Computed values

Task: estimate the r2SCAN+D3(BJ) result for a sheet of VTe2H [R3m, #160] (3 layers).
Answer: cleavage energy E_cl 0.48 J m-2

Q: What does hybrid DFT (HSE06) give for P substituting for S (next to 2 Cr, 1 Ga and 1 Ti) in Ti2Cr2GaS8 [Imm2] (1 in 16) (remark: doubtful: it includes the strain energy of another functional's geometry)?
A: The ΔE_sub is 1.68 eV.